compound & theory & shortest distance across [Å] & interface dipole [eV] \\
\hline
TiSi₂(010) [Fddd]/tetragonal PrOBr(001) & r2SCAN+rVV10 & 2.99 & 0.663 \\